α-quartz SiO2(0001) with 9.7 geminal silanols per nm², C atom (in C3H10N, which has no bond to the surface; bonded to 3 H and C) of reacted HNEtMe (turned into C3H10N (with H from the slab, with no bond to the surface)), coverage 0.70 per nm² / r2SCAN on r2SCAN+rVV10 geometries (remark: other products may be lower) / ground-state Bader charge of C: 0.07 e / final-state Bader charge of C, including the core-hole charge: -1.11 e / ΔN_Bader of the adsorbate (core-hole state minus ground state, overestimates charge transfer): 0.06
(2×2)-O/Ru(0001) (0.25 ML, hcp hollow), C atom (bonded to 3 H and C) of intact adsorbed EtCOOH, coverage = 0.99/nm2 / r2SCAN on r2SCAN+rVV10 geometries / ground-state Bader charge of C: 0.02 e